Crystal & Space group & Method & Electronic DOS at the Fermi energy [per eV per atom] \\
\hline
Y2GeP & No. 63 & r2SCAN meta-GGA & 0.32 \\